SnLa$_{4}$GeTe$_{2}$ (space group P2/m) was studied in r2SCAN+rVV10, where its 5d orbital population per La atom (occupied states) equals 2.0, its mean energy of the filled lanthanum 5d states measured from the Fermi level equals -1.91 eV, its 4f orbital population per La atom (occupied states) equals 0.1, its mean energy of the filled lanthanum 4f states measured from the Fermi level equals -1.25 eV, its 5s orbital population per Sn atom (occupied states) equals 1.3 and its mean energy of the filled tin 5s states measured from the Fermi level equals -6.36 eV. Rh$_{4}$AsP (space group R-3m) was studied in r2SCAN, where its 3p orbital population per P atom (occupied states) equals 3.3 and its mean energy of the filled phosphorus 3p states measured from the Fermi level equals -5.65 eV. Al$_{15}$YEr$_{4}$ (space group R-3m) was studied in r2SCAN, where its 5d orbital population per Er atom (occupied states) equals 2.7, its mean energy of the filled erbium 5d states measured from the Fermi level equals -2.48 eV, its 4d orbital population per Y atom (occupied states) equals 2.6, its mean energy of the filled yttrium 4d states measured from the Fermi level equals -2.39 eV, its 3p orbital population per Al atom (occupied states) equals 2.0 and its mean energy of the filled aluminum 3p states measured from the Fermi level equals -3.33 eV. PtRh$_{4}$La$_{2}$As$_{3}$ (space group P-4m2) was studied in r2SCAN, where its 5d orbital population per Pt atom (occupied states) equals 9.0, its mean energy of the filled platinum 5d states measured from the Fermi level equals -3.00 eV, its 4s orbital population per As atom (occupied states) equals 1.6, its mean energy of the filled arsenic 4s states measured from the Fermi level equals -11.96 eV, its 4p orbital population per As atom (occupied states) equals 3.4 and its mean energy of the filled arsenic 4p states measured from the Fermi level equals -4.43 eV. Within r2SCAN, La3Pd3Al8 (space group Immm) is found to have a 5d orbital population per La atom (occupied states) of 2.2, a mean energy of the filled lanthanum 5d states measured from the Fermi level of -2.33 eV, a 4f orbital population per La atom (occupied states) of 0.2, a mean energy of the filled lanthanum 4f states measured from the Fermi level of -1.78 eV, a 4d orbital population per Pd atom (occupied states) of 9.3 and a mean energy of the filled palladium 4d states measured from the Fermi level of -3.65 eV. Within r2SCAN+U, Ta$_{2}$Fe$_{2}$LaSr$_{3}$O$_{12}$ (space group P1) is found to have a 5d orbital population per Ta atom (occupied states) of 2.4, an occupied Ta 5d band center relative to the valence band maximum of -5.57 eV, a 2p orbital population per O atom (occupied states) of 5.1 and an occupied O 2p band center relative to the valence band maximum of -4.14 eV. Within r2SCAN+rVV10, C$_{20}$H$_{28}$N$_{8}$Na$_{2}$NiO$_{6}$ (space group P-1) is found to have a 2p orbital population per N atom (occupied states) of 3.3, an occupied N 2p band center relative to the valence band maximum of -4.17 eV, a 1s orbital population per H atom (occupied states) of 0.6 and an occupied H 1s band center relative to the valence band maximum of -5.86 eV. Within r2SCAN, ZnGd$_{3}$O (space group Pm-3m) is found to have a 2p orbital population per O atom (occupied states) of 4.8 and a mean energy of the filled oxygen 2p states measured from the Fermi level of -6.27 eV. Within r2SCAN, Ca3Sc2TaN6 (space group C2/m) is found to have a 3d orbital population per Sc atom (occupied states) of 1.4, a mean energy of the filled scandium 3d states measured from the Fermi level of -1.79 eV, a 5d orbital population per Ta atom (occupied states) of 2.7, a mean energy of the filled tantalum 5d states measured from the Fermi level of -2.80 eV, a 2p orbital population per N atom (occupied states) of 4.4 and a mean energy of the filled nitrogen 2p states measured from the Fermi level of -1.68 eV. In$_{2}$VTi$_{3}$ (space group P-3m1) was studied in r2SCAN, where its 3d orbital population per Ti atom (occupied states) equals 2.9, its mean energy of the filled titanium 3d states measured from the Fermi level equals -1.47 eV, its 3d orbital population per V atom (occupied states) equals 3.8, its mean energy of the filled vanadium 3d states measured from the Fermi level equals -1.61 eV, its 5s orbital population per In atom (occupied states) equals 1.2 and its mean energy of the filled indium 5s states measured from the Fermi level equals -6.39 eV. Fe$_{9}$ZrY$_{2}$ (space group R-3m) was studied in r2SCAN, where its 4d orbital population per Y atom (occupied states) equals 2.4, its mean energy of the filled yttrium 4d states measured from the Fermi level equals -1.87 eV, its 4d orbital population per Zr atom (occupied states) equals 3.0, its mean energy of the filled zirconium 4d states measured from the Fermi level equals -2.21 eV, its 3d orbital population per Fe atom (occupied states) equals 6.8 and its mean energy of the filled iron 3d states measured from the Fermi level equals -2.34 eV. Within r2SCAN, Ni$_{5}$Co (space group C2/m) is found to have a 3d orbital population per Co atom (occupied states) of 7.7, a mean energy of the filled cobalt 3d states measured from the Fermi level of -2.94 eV, a 3d orbital population per Ni atom (occupied states) of 8.8 and a mean energy of the filled nickel 3d states measured from the Fermi level of -2.41 eV. GaCdSbTe (space group R3m) was studied in r2SCAN+rVV10, where its 4d orbital population per Cd atom (occupied states) equals 10, its occupied Cd 4d band center relative to the valence band maximum equals -8.69 eV, its 4s orbital population per Ga atom (occupied states) equals 1.2, its occupied Ga 4s band center relative to the valence band maximum equals -6.78 eV, its 4p orbital population per Ga atom (occupied states) equals 1.9 and its 5s orbital population per Sb atom (occupied states) equals 1.5. Within r2SCAN+U+rVV10, MgV6O5F19 (space group P1) is found to have a 3d orbital population per V atom (occupied states) of 2.7, an occupied V 3d band center relative to the valence band maximum of -4.62 eV, a 2p orbital population per O atom (occupied states) of 4.6, an occupied O 2p band center relative to the valence band maximum of -3.53 eV, a 2p orbital population per F atom (occupied states) of 5.5 and an occupied F 2p band center relative to the valence band maximum of -4.26 eV. Within r2SCAN+U, Ba3NbV2O9 (space group Cm) is found to have a 2p orbital population per O atom (occupied states) of 5.1 and an occupied O 2p band center relative to the valence band maximum of -3.49 eV. rucklidgeite (Bi$_{2}$PbTe$_{4}$) was studied in r2SCAN+rVV10, where its 6s orbital population per Pb atom (occupied states) equals 1.9, its occupied Pb 6s band center relative to the valence band maximum equals -7.75 eV, its 6p orbital population per Pb atom (occupied states) equals 1.8, its 6s orbital population per Bi atom (occupied states) equals 2.0, its occupied Bi 6s band center relative to the valence band maximum equals -10.89 eV and its 6p orbital population per Bi atom (occupied states) equals 2.6. SnCdRb$_{2}$O$_{4}$ (space group I-4) was studied in r2SCAN, where its 4p orbital population per Rb atom (occupied states) equals 6.0, its occupied Rb 4p band center relative to the valence band maximum equals -9.41 eV, its 4d orbital population per Cd atom (occupied states) equals 10, its occupied Cd 4d band center relative to the valence band maximum equals -6.19 eV, its 5s orbital population per Sn atom (occupied states) equals 0.7 and its occupied Sn 5s band center relative to the valence band maximum equals -5.26 eV. Within r2SCAN, GaY$_{4}$N$_{3}$ (space group P6$_{3}$/mmc) is found to have a 2p orbital population per N atom (occupied states) of 4.2 and a mean energy of the filled nitrogen 2p states measured from the Fermi level of -3.31 eV. PtPd$_{2}$Te$_{4}$ (space group C2/m) was studied in r2SCAN, where its 4d orbital population per Pd atom (occupied states) equals 9.2, its mean energy of the filled palladium 4d states measured from the Fermi level equals -3.43 eV, its 5d orbital population per Pt atom (occupied states) equals 8.9, its mean energy of the filled platinum 5d states measured from the Fermi level equals -3.81 eV, its 5s orbital population per Te atom (occupied states) equals 1.9 and its mean energy of the filled tellurium 5s states measured from the Fermi level equals -11.93 eV. Within r2SCAN, RhTi5S10 (space group P-1) is found to have a 4d orbital population per Rh atom (occupied states) of 7.9, a mean energy of the filled rhodium 4d states measured from the Fermi level of -3.06 eV, a 3d orbital population per Ti atom (occupied states) of 2.7, a mean energy of the filled titanium 3d states measured from the Fermi level of -3.41 eV, a 3p orbital population per S atom (occupied states) of 4.5 and a mean energy of the filled sulfur 3p states measured from the Fermi level of -3.76 eV. InGa7Sn2 (space group Cmmm) was studied in r2SCAN, where its 4p orbital population per Ga atom (occupied states) equals 1.9, its mean energy of the filled gallium 4p states measured from the Fermi level equals -4.02 eV, its 5s orbital population per Sn atom (occupied states) equals 1.5, its mean energy of the filled tin 5s states measured from the Fermi level equals -6.44 eV, its 5p orbital population per Sn atom (occupied states) equals 2.2 and its mean energy of the filled tin 5p states measured from the Fermi level equals -3.06 eV. Within r2SCAN, InMnPt$_{2}$ (space group I4/mmm) is found to have a 5p orbital population per In atom (occupied states) of 2.5 and a mean energy of the filled indium 5p states measured from the Fermi level of -4.34 eV. Within r2SCAN, Zn$_{4}$PtHf$_{5}$ (space group P4/mmm) is found to have a 5d orbital population per Hf atom (occupied states) of 3.4, a mean energy of the filled hafnium 5d states measured from the Fermi level of -2.40 eV, a 5d orbital population per Pt atom (occupied states) of 8.8, a mean energy of the filled platinum 5d states measured from the Fermi level of -4.42 eV, a 3d orbital population per Zn atom (occupied states) of 9.9 and a mean energy of the filled zinc 3d states measured from the Fermi level of -7.62 eV. Within r2SCAN, InAu$_{2}$Ce (space group Fm-3m) is found to have a 5d orbital population per Ce atom (occupied states) of 2.4, a mean energy of the filled cerium 5d states measured from the Fermi level of -2.90 eV, a 4f orbital population per Ce atom (occupied states) of 1.1, a mean energy of the filled cerium 4f states measured from the Fermi level of -0.45 eV, a 5d orbital population per Au atom (occupied states) of 9.6 and a mean energy of the filled gold 5d states measured from the Fermi level of -4.60 eV.